Computed values

A Re dopant on a Ti site in rutile titanium dioxide (space group P4_2/mnm) (charge 0, spin 3/2, about D2h symmetry, nucleus: Ti with 6 O at 1.92 to 2.00 Å, 2.99 Å from the atom with the most spin, mean of 2 alike) was studied in PBEsol on HSE06 geometries, where its local spin population from Voronoi analysis equals 0.046 electrons.
Within r2SCAN on r2SCAN+rVV10 geometries, the reaction Sr-O + H2 → Sr-H + H-O of one molecule with one Sr-O bond in vitreous SrTiO3 (attack at Sr in 6-fold O coordination, breaking a typical 2.48 Å bond to O, which has 1 Ti and 3 Sr nearest neighbors and bond angles of 99°, 110° and 149° with that bond) (remark: barely checked against measurements; a learned potential made the glass; other bonds change too; probably about 0.2 eV too low, to judge by coupled cluster on molecules; the search is unsure in glasses with a metal; reducing the cations instead may be far more favourable; the attacked bond doesn't fully break) is found to have an energy of the transition state with respect to the separated reactants (free molecule and glass) of 2.02 eV and an Ea (from the molecule's lowest state next to the bond) of 1.38 eV.
Within PBE0-D3(BJ)//ωB97X-D3(BJ), the reactant complex of the gas-phase oxidative addition Cu(hfac) + NH3 → CuH(hfac)(NH2) (singlet; hfac: hexafluoroacetylacetonate) (remark: not checked against measurements) is found to have a 298 K enthalpy referenced to the isolated reactants of -131.3 kJ mol⁻¹.
Within HISS, a complex of a C vacancy and an O dopant on a C site in 4H-silicon carbide (space group P6_3mc) (at the h site of C and the k site of C, spin moment 1 μB in charge state +3 and 0 μB in charge state +2) (remark: one charge is never the lowest (negative U); the pair isn't bound at some charges; such values missed their lab check) is found to have a 0 K emission peak width (FWHM) for capture of a CBM electron by the +3 charge state of 0.44 eV.
one Br atom on free-standing monolayer h-BN with a four-atom hole (one N and its three neighbours) (at the saddle point for passage through the sheet) was studied in r2SCAN+rVV10 (remark: bonds of the sheet break open; the top is no saddle, but the path's highest minimum), where its out-of-plane distance from the sheet's midplane equals 1.12 angstrom, its q_Bader(Br) equals 0.39 e, its PAW-sphere magnetic moment of Br equals 0.18 μB, its shortest distance between the guest Br and the N atoms of the sheet equals 1.85 angstrom, its displacement of the most displaced sheet atom equals 0.81 angstrom and its deformation energy E_def of the sheet equals 0.33 eV.
Within RPBE//rev-vdW-DF2, Si atom on Ni-terminated δ-Ni2Si(100) with axes b < a < c and a PF3 precoverage of 2.9 nm⁻² (slab area 1.05 × 10⁻¹⁴ cm² per cell) (remark: the same calculation in rev-vdW-DF2 missed its lab check on clean surfaces) is found to have a formation energy referenced to gas-phase SiH4 and H2 of -0.24 eV.
Within rev-vdW-DF2, the band of the C-H stretch of CH2 bonded to C and N (the 2nd highest in wavenumber of 4 such; 3 modes per cell) at the reacting site after the step Si-H* + Hf(NEt2)4 → Si-Hf(NEt2)3* + HNEt2 on H/Si(100)-(2×1) at 1 ML coverage (one H on each dimerized Si) (computational cell 1.2 nm² in area) (remark: the product may have lower forms) is found to have an intensity-weighted harmonic frequency ΣI_iω_i/ΣI_i of 2862 cm⁻¹.
Within r2SCAN, an added Pt atom in a-Ru50Zr50 (relaxed from the largest voids, site-averaged) (remark: not checked against measurements; a learned potential made the glass) is found to have an E_sol (ref. bulk Pt) of -1.46 eV and an E_sol at the saddle point of the easiest hop, referenced to bulk Pt of -0.20 eV.
An ordered monolayer of the carboxylic acid C5H10O2 (R-COOH → RCOO* + ½ H2, R = butyl) on bare Ir(111) was studied in BEEF-vdW on rev-vdW-DF2 geometries (remark: not checked against measurements; a thicker slab probably binds a little more strongly; a small difference, which magnifies errors), where its incremental reaction energy per added molecule (3.93 → 4.49 nm⁻², negative if exothermic) equals -0.5 eV and its incremental reaction energy per added molecule (4.49 → 5.24 nm⁻², negative if exothermic) equals -0.3 eV.
polar orthorhombic HfO2 (No. 29) with La on 6.25% of cation sites, filling adjacent cation planes perpendicular to the b axis one after another, and compensating vacancies on 1.56% of O sites (variable-cell relaxation to zero stress, Hf30La2O63 supercell) was studied in LDA (remark: not checked against measurements), where its ε∞ (mean) equals 5.14.
Within rev-vdW-DF2//r2SCAN+rVV10, the reaction O-SiH2(NMe2)* + H2O → O-SiH2(OH)* + HNMe2 (co-reactant's ligand exchange; following O-H* + SiH2(NMe2)2 → O-SiH2(NMe2)* + HNMe2; the grafted Si is bonded to one O of the surface) on α-cristobalite SiO2(101) with a single-silanol density of 4.9 nm⁻² (simulation box cross-sectional area: 1.63 nm2) (remark: r2SCAN+rVV10 missed its lab check on barriers) is found to have a barrier height ΔE‡ referenced to the adsorbed reactant state of 0.55 eV, a TS energy relative to isolated reactants of -0.10 eV, an Ea,rev (from adsorbed products) of 0.54 eV and an overall ΔE‡ including the desorption step (greatest rise from any state to any that follows it) of 0.66 eV.
the Si-O acid hydrolysis step in wet etching of Zr silicate with aqueous H3O⁺ (cluster model SiF3-OZr(OH)3) (3 additional explicit water molecules, 1 M etchant, associative mechanism) was studied in ωB97M-V/SMD//B3LYP-D4 (remark: this method missed its lab check; the change with temperature is unreliable; the metal has fewer neighbors than in many solids, so may react far more easily than its film; the metal may hold too few waters; forms with a further bridge, which can be much lower, were left out), where its overall free-energy barrier ΔG‡ (80 °C, largest climb from the reactants or any earlier minimum) equals 60.1 kJ mol⁻¹, its log₁₀(k_TST/s⁻¹) per bond (80 °C, [etchant] = 1 M) equals 4.0, its overall free-energy barrier ΔG‡ (160 °C, largest climb from the reactants or any earlier minimum) equals 64.7 kJ mol⁻¹ and its log₁₀(k_TST/s⁻¹) per bond (160 °C, [etchant] = 1 M) equals 5.2.